DFT results

Formula	Symmetry	System	Functional	Remark	Result
Ag2Ca3Ba2 (110)	C2/m	slab thickness = 8.4 Å	MS0	doubtful: it includes the strain energy of another functional's geometry	surface energy 0.49 J/m2
InPbCsCl6	P312	-	SevenNet-l3i5 (machine-learned potential)	-	volume 38.5 Å³/atom
IrNb	P4/mmm	-	SOGGA	-	density of states within about 0.4 eV of the Fermi level 0.850 states/eV per atom
CuAg5	P4/mmm	-	PET-OMat-S (machine-learned potential)	-	bulk modulus 92 GPa
NbAs2	C2/m	point defect Fe_As (8-fold site), sublattice concentration 1/24	MACE-MPA-0 (machine-learned potential)	-	substitution energy 2.44 eV
Bi2Ag5MgSe8	P1	short dopant–dopant distance	PET-OMat-S (machine-learned potential)	-	interaction energy of the pair (negative for attraction) -0.091 eV
In3Pt2	P-3m1	-	PET-OMAD-S (machine-learned potential)	-	volume 19.8 Å³/atom
NbZrHf2N4	R-3m	-	HSE	-	density of states within about 0.2 eV of the Fermi level 0.259 states/eV per atom